First-principles data

Calculations on monoclinic Y₆Sc₄InGaN₁₂ (space group C2/m, No. 12) with r²SCAN yield a formation energy of -1.66 eV/atom.
Calculations on orthorhombic HfZrSnGeO₈ (space group Pmmm, No. 47) with PBE (remark: doubtful: it includes the strain energy of another functional's geometry) yield a formation energy of -2.45 eV/atom.
Calculations on trigonal Cd₃Mg₂ZnTe₆ (space group P31m, No. 157) with PBEsol yield a formation energy of -0.52 eV/atom.
Calculations on triclinic GeO₂ (space group P1, No. 1) with MACE-MPA-0 (machine-learned potential) yield a formation energy of -1.76 eV/atom. As measured, GeO2 (phase not stated) has a formation enthalpy of -580 kJ/mol, or -2.004 eV/atom (298 K).
Calculations on Ba2BiSbO4Cl2 (space group Amm2) with PBEsol yield a formation energy of -2.16 eV/atom.
Calculations on orthorhombic SnSi₄Ge₂C₃ (space group Imm2, No. 44) with revPBE (remark: doubtful: it includes the strain energy of another functional's geometry) yield a formation energy of 0.40 eV/atom.
With SevenNet-l3i5 (machine-learned potential), we obtain for tetragonal BaMnCoAs₂ (space group I4̄m2, No. 119) a formation energy of -0.62 eV/atom.
Calculations on CdTe with PBE (remark: doubtful: it includes the strain energy of another functional's geometry) yield a formation energy of -0.45 eV/atom. When it is measured, the formation enthalpy is -100.5 kJ/mol (zincblende, 298.15 K).
Calculations on tetragonal Cr₂In (space group I4/mmm, No. 139) with LDA (remark: doubtful: it includes the strain energy of another functional's geometry) yield a formation energy of 0.26 eV/atom.
With PBEsol, we obtain for Ca2Si2AsP2Br3 (space group Cm) a formation energy of -0.71 eV/atom.
Calculations on orthorhombic Hf₂ZrW₂N₅ (space group Imm2, No. 44) with r²SCAN yield a formation energy of -1.19 eV/atom.
With PBE+D3, we obtain for an atomically thin sheet of Al₃BN₄ a formation energy of -0.75 eV/atom.
Calculations on Li4SeS3 (space group P3m1) with r²SCAN yield a formation energy of -1.08 eV/atom.
Calculations on hexagonal ZrN (space group P6₃/mmc, No. 194) with r²SCAN (remark: doubtful: it includes the strain energy of another functional's geometry) yield a formation energy of -1.64 eV/atom. In the lab, ZrN (Fm-3m) shows a formation enthalpy of -365.3 kJ/mol, or -1.8928 eV/atom (298.15 K).
Calculations on monoclinic CuHfZr (space group C2/m, No. 12) with SevenNet-l3i5 (machine-learned potential) (remark: doubtful: it relaxed to a cell whose proportions differ from the given one's by over 8%) yield a formation energy of -0.10 eV/atom.
Calculations on a sheet of Sn2Ge6S3Se5 (space group Pm) (1 layer) with rSCAN (remark: doubtful: it includes the strain energy of another functional's geometry) yield a formation energy of -0.24 eV/atom.
With LDA, we obtain for monoclinic Al₄As₂PSb (space group Pm, No. 6) a formation energy of -0.40 eV/atom.
Calculations on Ag3LiS2 (space group Ibam) with LAK (remark: doubtful: it includes the strain energy of another functional's geometry) yield a formation energy of -0.57 eV/atom.
Calculations on α-RbC₂N₃ with PW91 (remark: doubtful: it includes the strain energy of another functional's geometry) yield a formation energy of -0.14 eV/atom.
With LDA, we obtain for MgCdZn2O4 (space group P3m1) a formation energy of -1.75 eV/atom.
With PBEsol, we obtain for monoclinic ScIn₂AlN₄ (space group P2/m, No. 10) a formation energy of -0.68 eV/atom.
With PET-OMAD-S (machine-learned potential), we obtain for an atomically thin sheet of trigonal GeSe₂ (space group P3̄m1, No. 164) (1 monolayer) (remark: doubtful: it includes the strain energy of another functional's geometry) a formation energy of -0.16 eV/atom.
With PET-OMat-S (machine-learned potential), we obtain for trigonal Ge₂SbAlSe₅ (space group P3m1, No. 156) (remark: doubtful: it includes the strain energy of another functional's geometry) a formation energy of -0.36 eV/atom.
With PBEsol, we obtain for rhombohedral Zn₂ScGa₃O₈ (space group R3̄m, No. 166) (remark: doubtful: it includes the strain energy of another functional's geometry) a formation energy of -2.13 eV/atom.
With PBE, we obtain for Li2KAgF4 (space group I-4) a formation energy of -2.37 eV/atom.
Calculations on Sc2FeCoO6 (space group R3) with PBEsol yield a formation energy of -2.30 eV/atom.
Calculations on monoclinic Ge₂SnSi₃N₈ (space group C2, No. 5) with SevenNet-l3i5 (machine-learned potential) yield a formation energy of -0.42 eV/atom.
With LDA, we obtain for Ti2Nb2C3N (space group I4/mmm) a formation energy of -1.09 eV/atom.
With r2SCAN+D3(BJ)-ATM, we obtain for KSrCO3F (space group P-6m2) a formation energy of -2.64 eV/atom.
Calculations on Pt4O4Se3S (space group P3m1) with vdW-DF-cx yield a formation energy of -0.40 eV/atom.
With PET-MAD-S 1.6 (machine-learned potential), we obtain for monoclinic MoReS₄ (space group C2/m, No. 12) (remark: doubtful: it includes the strain energy of another functional's geometry) a formation energy of -0.70 eV/atom.
With MACE-MPA-0 (machine-learned potential), we obtain for monoclinic TiVGeSi₃ (space group C2, No. 5) a formation energy of -0.42 eV/atom.